Calculated properties

Q: What does r²SCAN+rVV10 give for the etch step (*N)2SiF2 + HCl(g) → (*N)SiClF2 + *NH (HCl breaking the Si-N back bond; once the site has reacted with 1 HF) on amorphous Si3N4 with NH2 and NH surface densities of 4.3 and 4.3 nm⁻² (Si site, starting coordination 2 F (1.59, 1.60 Å) + 2 N (1.71, 1.73 Å), rupture of the 1.71 Å bond, lateral cell area 1.16 nm²) (remark: its edge-sharing tetrahedra may be unusually reactive; one patch of a glass that a learned potential made; one site of one small amorphous model; the surface is metastable, as it has a lower form)?
A: The zero-point energy correction to the reaction energy relative to the separated reactants is 0.15 eV.

Q: What does r²SCAN+rVV10 give for the reaction SbH2* → SbH* + H* (decomposition of an adsorbed fragment; the group's H moves to a surface Ge atom that is two bonds from its site, and its Sb atom bonds to a surface Ge atom that is two bonds from its site) at the two atoms of one dimer (Ge-SbH2 and Ge-H) on otherwise unpassivated Ge(001)-(2×1) (A = 2.56 nm² per surface cell)?
A: The zero-point correction to ΔE_rxn is 0.01 eV.

Q: What does r²SCAN+rVV10 give for the etch step (*Si)(*SiF)2SiF + F2(g) → (*Si)(*SiF)SiF2 + *SiF2 (F2 breaking the Si-Si chain bond) on fluorine-terminated silicon (110) with one Si-F bond per top-layer atom (simulation cell of 1.25 nm²) (remark: the molecule's second half may instead land elsewhere or escape)?
A: The zero-point energy correction to the reaction energy relative to the separated reactants is 0.09 eV.